DFT results

Within PBEsol at r2SCAN's lattice, the (N_{O}–Mg_{Hf}) defect complex in polar orthorhombic HfO2 (space group #29) (charge state +3, 3-fold coordinated O site, C1 symmetry) is found to have a ⟨d(N–O)⟩ over 2 O neighbors of the defect N of 1.272 angstrom.